Simulation summary

## Ca3LaCr2Ti2O12 (space group P1)
r2SCAN+U results
nearest neighbours (Cr–O): 1.88 Å
nearest neighbours (Ti–O): 1.89 Å
nearest neighbours (Ca–O): 2.36 Å
nearest neighbours (La–O): 2.40 Å

## Ag7Te5 (space group C2/m)
r2SCAN+rVV10 results
mean Bader charge (Ag): 0.19 e
mean Bader charge (Te): -0.27 e

## SbCl3F6 (space group Cmce)
r2SCAN+rVV10 results
electrons per atom (filled shells, F 2p): 5.6
band centre from the valence band top (filled shells, F 2p): -2.82 eV

## MnLaC2 (space group Cc)
DFT (r2SCAN) results
magnetisation: 0.46 T
spin polarisation at Fermi level: 4 %

## Rb3HIBr (space group C2/m)
r2SCAN+rVV10 results
field gradient Vzz (H): -0.153 ×10²¹ V/m²
field gradient's asymmetry (H): 0.17
quadrupole coupling size (H): 0.011 MHz
highest NQR line (H): 0.008 MHz
field gradient Vzz (I): -1.58 ×10²¹ V/m²
field gradient's asymmetry (I): 0.15

## CoPu3 (space group Cmcm)
DFT (r2SCAN) results
interband ε2 (0.5 eV): 87
interband ε2 (0.75 eV): 72
interband ε2 (1 eV): 58
interband ε2 (1.25 eV): 45
interband ε2 (1.5 eV): 38
interband ε2 (2 eV): 27

## Rb2Tb2NpS6 (space group C2/m)
r2SCAN+rVV10 shifted to the HSE06 gap results
refractive index at long wavelengths: 2.09
electronic permittivity: 4.35
refractive index at 589 nm: 2.17
birefringence at long wavelengths: 0.151
birefringence at 589 nm: 0.185
Abbe number: 17

## Cr4AlLiS8 (space group F-43m)
r2SCAN shifted to the HSE06 gap results
refractive index at long wavelengths: 2.66
electronic permittivity: 7.05
refractive index at 589 nm: 2.89
onset of direct absorption at 1 per μm: 2.86 eV
calculated onset above band gap: 0.28 eV
onset of direct absorption at 10 per μm: 3.03 eV

## AlCo8 (space group I4/mmm)
DFT (r2SCAN) results
net magnetic moment: 1.53 μB/atom

## Rh5ZrSc2B2 (space group P4/mbm)
DFT (r2SCAN) results
volume: 14.1 Å³/atom

## RhYO3 (space group Pnma)
r2SCAN + SOC results
valence spin splitting: 0.00 meV
valence spin splitting coefficient α: 0.00 eV Å
conduction spin splitting: 0.00 meV
conduction spin splitting coefficient α: 0.00 eV Å

## Am6NiSi2S14 (space group P3)
DFT (r2SCAN) results
nearest neighbours (Si–S): 2.08 Å
nearest neighbours (Ni–S): 2.48 Å
nearest neighbours (Am–S): 2.74 Å